Computed values

CaLa5In3 (P-62m), (10-10) surface, ending in La2In over CaLaIn | r²SCAN | electron work function 3.20 eV
Hg2SrO2Cl2 (P2_1/c, monoclinic), substitutional nitrogen impurity at the oxygen site, defect on 4e at 0.33, 0.08, 1.0, at the chemical potentials of the phases the host would decompose to | r2SCAN with HSE06 band edges | formation energy in the +3 charge state with the Fermi level at the valence band maximum 1.75 eV | formation energy in the +2 charge state with the Fermi level at the valence band maximum 2.06 eV | formation energy in the 0 charge state with the Fermi level at the valence band maximum 3.89 eV | formation energy in the -1 charge state with the Fermi level at the valence band maximum 5.68 eV